Sb4H3Cl9 (space group Pm, monoclinic) by r2SCAN, of the electrons alone, at long wavelengths -> refractive index 1.815, Δn 0.367
chalcopyrite MgSnAs2 (space group I-42d, tetragonal) by r2SCAN+rVV10 -> crystal density 4.44 g/cm3, cohesive energy of the solid 3.25 eV atom⁻¹
KIr2Ge2 (space group I4/mmm, tetragonal) by r2SCAN meta-GGA -> enthalpy of formation -0.36 eV atom⁻¹
SrP4O11 (space group P1) by DD-r2SCANH with spin-orbit coupling -> DD-r²SCANH Eg(min. direct) − Eg(fundamental) 0.22 eV
LiNiFeCl6 (space group Pnn2), element: Fe by r2SCAN+U+V -> average Hubbard interaction ⟨U⟩ by the linear-response (LR) method at the r2SCAN level 3.86 eV, average metal–ligand intersite Hubbard V from linear response (r2SCAN) -0.29 eV
Li2MnI6 (space group R-3, rhombohedral) by r2SCAN+rVV10 -> enthalpy of formation -0.83 eV atom⁻¹
hexagonal Ge2Sb2Te5 (space group P-3m1) by vdW-DF3-opt2 -> calculated band-gap energy 0.22 eV [experiment: optical gap = 0.5 eV (hexagonal)]
SmFeN2 (space group P3_121, trigonal) by r2SCAN meta-GGA (remark: 4f moments left out) -> magnetic moment 0.00 μB/atom